| Formula | Case | Functional | Remark | Result |
|---|---|---|---|---|
| interstitial Cu at the Σ7 (21-30) twin boundary in WC-type TaN | one solute atom per 0.90 nm² | r²SCAN | not checked against measurements; it's nearly two separate defects in one place; the fracture surfaces are metastable; the cut leaves faces that lie above the crystal's plain ones | Rice-Wang embrittlement energy per solute atom, signed negative for embrittlers and positive for cohesion enhancers, solute at its lowest-energy site on either fracture surface -1.83 eV; ΔW_sep (solute at its lowest-energy fracture-surface site) -0.33 J m⁻²; FS segregation energy of the solute from an interstitial site in bulk TaN, minimum-energy site on either fracture surface (negative = bound) -8.04 eV |
| Sn at the coincidence interface of Cu(111) with Mo(110) | one solute atom per 1.11 nm², matched at 10:8 surface cells, rotated by 5.3°, Mo strained by 0.3% and -1.7% | PBEsol | the same calculation in r2SCAN missed its lab check; an idealized interface, with no sites tried inside the Mo; the conductor would break within itself first | Rice-Wang embrittlement energy per solute atom, signed negative for embrittlers and positive for cohesion enhancers, solute ending up on the Cu fracture surface -1.08 eV |
| interfacial Cu at coincident W(001)/TiN(001) | 1 solute per 0.80 nm², 8:9 surface unit cell match, twist angle 45°, TiN strain -0.2% and -0.2% | RPBE | the same calculation in r2SCAN missed its lab check; an idealized interface, with no sites tried inside the TiN | Rice-Wang embrittlement energy per solute atom, signed negative for embrittlers and positive for cohesion enhancers, solute ending up on the W fracture surface -0.31 eV |
| Ge at the Mo(110)/β-Si3N4(0001) coincidence interface | 1 solute per 1.05 nm², 15:2 surface unit cell match, twist angle 19.5°, Si3N4 strain 3.6% and 1.5% | r²SCAN | this method missed its lab check; an idealized interface, with no sites tried inside the Si3N4; the fracture surfaces are metastable; the parted face has a broken bond, near which the guest sits; includes a transfer of charge that parted faces wouldn't have | Rice-Wang change in work of separation per solute atom, solute on the Si3N4 fracture surface (negative if embrittling) -0.37 eV; solute effect on work of separation, ΔW_sep per unit area, solute on the Si3N4 cleavage surface -0.06 J m⁻² |
| P on the Si site at the coincidence interface between the (110) face of tetragonal MoSi2 and two graphene layers | one solute atom in 0.71 nm², cells matched 4:13 at the surfaces, in-plane twist 13.9°, graphene strains 2.1% and 1.8% | RPBE+D4 | the same calculation in r2SCAN missed its lab check; an idealized interface, with no sites tried inside the graphene | Rice-Wang change in work of separation per solute atom, solute on the MoSi2 fracture surface (negative if embrittling) 0.01 eV |
| Mo_Si at the (114)[1-10] symmetric tilt grain boundary in C11b WSi2 | areal solute density 1/0.82 nm⁻² | PBEsol | not checked against measurements; the fracture surfaces are metastable | Rice-Wang change in cleavage work per impurity atom (negative when embrittling), impurity left in place on cleavage 0.60 eV |
| Ta segregated at the Σ9 (221)[1-10] symmetric tilt grain boundary in fcc Ir | areal solute density 1/0.89 nm⁻² | PBEsol | only its sign in r2SCAN was checked against measurements | Rice-Wang embrittlement energy per solute atom, signed negative for embrittlers and positive for cohesion enhancers, solute at its lowest-energy site on either fracture surface -0.23 eV |
| Ru(0001)/Ti(0001) coincidence interface with a solute Co atom | interfacial solute density of one atom per 1.01 nm², 16:13 surface cells in coincidence at 13.9°, titanium layer strained by 2.2% and 2.2% | RPBE | the same calculation in r2SCAN missed its lab check; an idealized interface, with no sites tried inside the Ti; the conductor would break within itself first | Rice-Wang embrittlement energy per solute atom, signed negative for embrittlers and positive for cohesion enhancers, solute ending up on the Ti fracture surface 0.05 eV |
| Cr at the Cu(111)/TiN(111) coincidence interface with N-terminated TiN | 1 solute per 0.66 nm², 4:3 surface unit cell match, twist angle 30°, TiN strain -2.4% and -2.4% | r²SCAN | this method missed its lab check; an idealized interface, with no sites tried inside the TiN; the two sides sheared, so it depends on the coverage | Rice-Wang change in work of separation per solute atom, solute on the TiN fracture surface (negative if embrittling) -1.06 eV; solute effect on work of separation, ΔW_sep per unit area, solute on the TiN cleavage surface -0.26 J m⁻² |
| Zr on an Al site at the Σ5 (310)[001] symmetric tilt grain boundary of θ-phase CuAl2 | areal solute density 1/0.91 nm⁻² | RPBE | not checked against measurements | Rice-Wang change in cleavage work per impurity atom (negative when embrittling), impurity left in place on cleavage 0.67 eV |
| Ti at the Rh/TaN coincidence phase boundary, (111) plane of Rh against the N-terminated (0001) plane of WC-type TaN | 1 solute per 1.00 nm², 16:13 surface unit cell match, twist angle 13.9°, TaN strain 1.5% and 1.5% | PBEsol | the same calculation in r2SCAN missed its lab check; an idealized interface, with no sites tried inside the TaN; the fracture surfaces are metastable | Rice-Wang change in work of separation per solute atom, solute on the TaN fracture surface (negative if embrittling) -0.24 eV |
| Mn at the Ir(111)/bcc Ta(110) coincidence interface | interfacial solute density of one atom per 0.77 nm², 6:5 surface cells in coincidence at 19.5°, tantalum layer strained by 0.8% and -1.3% | PBEsol | the same calculation in r2SCAN missed its lab check; an idealized interface, with no sites tried inside the Ta; the conductor would break within itself first | Rice-Wang embrittlement energy per solute atom, signed negative for embrittlers and positive for cohesion enhancers, solute ending up on the Ir fracture surface -0.24 eV |
| W substituting for Sc at the coincidence interface of Al3Sc(111) with two sheets of graphene | one solute atom per 0.87 nm², matched at 3:16 surface cells, rotated by 30°, graphene strained by 1.8% and 1.8% | RPBE+D4 | the same calculation in r2SCAN missed its lab check; an idealized interface, with no sites tried inside the graphene | Rice-Wang change in work of separation per solute atom, solute on the Al3Sc fracture surface (negative if embrittling) 0.07 eV |
| Al substituting for Mo at the tetragonal MoSi2(110)/Ta-terminated WC-type TaN(0001) coincidence interface | 1 solute per 0.71 nm², 4:9 surface unit cell match, twist angle 0.1°, TaN strain 2.8% and 2.5% | r²SCAN | this method missed its lab check; an idealized interface, with no sites tried inside the TaN; the host has moments that may be an artifact; the conductor would break within itself first | Rice-Wang change in work of separation per solute atom, solute on the TaN fracture surface (negative if embrittling) -0.70 eV; solute effect on work of separation, ΔW_sep per unit area, solute on the TaN cleavage surface -0.16 J m⁻² |
| Cl at the Σ3 (111)[1-10] symmetric tilt grain boundary in bcc W | one solute atom per 0.70 nm² | r²SCAN | only its sign was checked against measurements | Rice-Wang embrittlement energy per solute atom, signed negative for embrittlers and positive for cohesion enhancers, solute at its lowest-energy site on either fracture surface -4.99 eV; ΔW_sep (solute at its lowest-energy fracture-surface site) -1.15 J m⁻² |
| substitutional Ti (for Sc) at the Al3Sc(111)/Si-terminated cubic SiC(111) (3C) coincidence interface | 1 solute per 1.16 nm², 4:13 surface unit cell match, twist angle 13.9°, SiC strain 4.1% and 4.1% | PBEsol | the same calculation in r2SCAN missed its lab check; an idealized interface, with no sites tried inside the SiC; the conductor would break within itself first | Rice-Wang change in work of separation per solute atom, solute on the Al3Sc fracture surface (negative if embrittling) 0.58 eV |
| Si-site Cu at the (111) twin boundary in NiSi (MnP structure type) | areal solute density 1/1.14 nm⁻² | PBEsol | not checked against measurements; the cut leaves faces that lie above the crystal's plain ones | Rice-Wang embrittlement energy per solute atom, signed negative for embrittlers and positive for cohesion enhancers, solute at its lowest-energy site on either fracture surface -0.49 eV |
| Sb at the coincidence interface of Mo(110) with Ru(0001) | one solute atom per 1.05 nm², matched at 15:16 surface cells, rotated by 24.7°, Ru strained by 3% and 0.9% | RPBE | the same calculation in r2SCAN missed its lab check; an idealized interface, with no sites tried inside the Ru | Rice-Wang embrittlement energy per solute atom, signed negative for embrittlers and positive for cohesion enhancers, solute ending up on the Mo fracture surface -2.10 eV |
| Mn substituting for Si at the coincidence interface of C54 TiSi2(001) with Ti-terminated TiN(111) | 1.38 nm² per solute atom, 7:19 coincidence of surface unit cells, 4.2° in-plane rotation, strain in TiN of -3.1% and -3.6%, a-axis shortest and c-axis longest | RPBE | the same calculation in r2SCAN missed its lab check; an idealized interface, with no sites tried inside the TiN; may depend strongly on the coverage; the host has moments that may be an artifact; the interface was relaxed in a higher electronic state; the conductor would break within itself first | Rice-Wang change in work of separation per solute atom, solute on the TiSi2 fracture surface (negative if embrittling) -0.08 eV |
| Hf at the coincidence interface of Mo(110) with bcc Ta(110) | one solute atom per 0.63 nm², matched at 9:8 surface cells, rotated by 19.5°, Ta strained by 1.1% and 1.1% | PBEsol | the same calculation in r2SCAN missed its lab check; an idealized interface, with no sites tried inside the Ta; an atom of the conductor has entered the other material | Rice-Wang embrittlement energy per solute atom, signed negative for embrittlers and positive for cohesion enhancers, solute ending up on the Ta fracture surface 1.08 eV |
| C at the Σ5 (210)[001] symmetric tilt grain boundary in fcc Au | one solute atom per 0.76 nm² | r²SCAN | only its sign was checked against measurements | Rice-Wang change in cleavage work per impurity atom (negative when embrittling), impurity left in place on cleavage -0.29 eV; solute-induced change in work of separation, without solute migration to a more stable surface site -0.06 J m⁻² |
| substitutional Ta on the Al site at the Σ3 (112)[1-10] symmetric tilt grain boundary of CsCl-type RhAl | areal solute density 1/0.87 nm⁻² | PBEsol | not checked against measurements | Rice-Wang embrittlement energy per solute atom, signed negative for embrittlers and positive for cohesion enhancers, solute at its lowest-energy site on either fracture surface -0.26 eV |
| Mo-segregated Rh(111)/TiN(001) coincidence interface | 1 solute per 1.00 nm², 16:11 surface unit cell match, twist angle 4.3°, TiN strain 2.4% and -0.8% | RPBE | the same calculation in r2SCAN missed its lab check; an idealized interface, with no sites tried inside the TiN | Rice-Wang embrittlement energy per solute atom, signed negative for embrittlers and positive for cohesion enhancers, solute ending up on the Rh fracture surface -0.19 eV |
| Mn_Ni substitutional defect at the coincidence-site interface of NiAl(110) and cubic (3C) SiC(111) with Si termination | 1 solute per 1.16 nm², 10:14 surface unit cell match, twist angle 10.9°, SiC strain 1.4% and -0.6% | RPBE | the same calculation in r2SCAN missed its lab check; an idealized interface, with no sites tried inside the SiC; includes a transfer of charge that parted faces wouldn't have | Rice-Wang change in work of separation per solute atom, solute on the SiC fracture surface (negative if embrittling) 0.72 eV |
| interfacial carbon interstitial in coincidence-matched Al3Sc(111)/TiN(111) with the TiN slab terminated by N | 1 solute per 0.87 nm², 1:4 surface unit cell match, twist angle 0°, TiN strain -3.4% and -3.4% | RPBE | the same calculation in r2SCAN missed its lab check; an idealized interface, with no sites tried inside the TiN; the conductor would break within itself first | Rice-Wang change in work of separation per solute atom, solute on the TiN fracture surface (negative if embrittling) -0.85 eV |
| Pd at the Σ7 (321)[-111] symmetric tilt grain boundary in fcc Cu | one solute atom per 0.96 nm² | r²SCAN | only its sign was checked against measurements | Rice-Wang change in cleavage work per impurity atom (negative when embrittling), impurity left in place on cleavage 0.19 eV; solute-induced change in work of separation, without solute migration to a more stable surface site 0.03 J m⁻² |
| phosphorus at the coherent Ir(111)//Ru(0001) interphase boundary | interfacial solute density of one atom per 0.77 nm², 1:1 surface cells in coincidence at 0°, ruthenium layer strained by 0.5% and 0.5% | PBEsol | the same calculation in r2SCAN missed its lab check; an idealized interface, with no sites tried inside the Ru; the conductor would break within itself first | Rice-Wang embrittlement energy per solute atom, signed negative for embrittlers and positive for cohesion enhancers, solute ending up on the Ir fracture surface -3.24 eV |
| Ni substituting for Si at the coincidence interface of tetragonal WSi2(110) with Ti-terminated TiN(111) | 1 solute per 0.71 nm², 4:9 surface unit cell match, twist angle 0.2°, TiN strain 1.2% and 0.4% | PBEsol | the same calculation in r2SCAN missed its lab check; an idealized interface, with no sites tried inside the TiN; the conductor would break within itself first | Rice-Wang change in work of separation per solute atom, solute on the TiN fracture surface (negative if embrittling) 1.20 eV |
| rhodium at the Σ5 (310)[001] symmetric tilt grain boundary in bcc molybdenum | areal solute density 1/0.78 nm⁻² | r²SCAN | only its sign was checked against measurements | Rice-Wang change in cleavage work per impurity atom (negative when embrittling), impurity left in place on cleavage -0.61 eV; solute-induced change in work of separation, without solute migration to a more stable surface site -0.12 J m⁻² |
| Cu substituting for Ir at the IrAl(110)/Ta-terminated WC-type TaN(0001) coincidence interface | 1 solute per 1.14 nm², 9:16 surface unit cell match, twist angle 5.9°, TaN strain -0.4% and -4.2% | r²SCAN | this method missed its lab check; an idealized interface, with no sites tried inside the TaN; the host has moments that may be an artifact; the conductor would break within itself first | Rice-Wang change in work of separation per solute atom, solute on the TaN fracture surface (negative if embrittling) 0.27 eV; solute effect on work of separation, ΔW_sep per unit area, solute on the TaN cleavage surface 0.04 J m⁻² |
| Zr at the coincidence boundary between Cu (111) and hexagonal wurtzite AlN (0001) terminated by Al | 1 solute per 0.72 nm², 13:9 surface unit cell match, twist angle 13.9°, AlN strain -2.2% and -2.2% | r²SCAN | this method missed its lab check; an idealized interface, with no sites tried inside the AlN; the conductor would break within itself first | Rice-Wang embrittlement energy per solute atom, signed negative for embrittlers and positive for cohesion enhancers, solute ending up on the Cu fracture surface 0.11 eV; change in the Griffith work of interfacial separation due to the solute (solute on the Cu fracture surface) 0.02 J m⁻² |
| B at the Cu/rock-salt TaN coincidence interface (Cu(111) ∥ TaN(111), Ta-terminated) | 1 solute per 0.72 nm², 13:9 surface unit cell match, twist angle 13.9°, TaN strain -2.3% and -2.3% | PBEsol | the same calculation in r2SCAN missed its lab check; an idealized interface, with no sites tried inside the TaN; the partner has distorted; the conductor would break within itself first | Rice-Wang change in work of separation per solute atom, solute on the TaN fracture surface (negative if embrittling) 0.28 eV |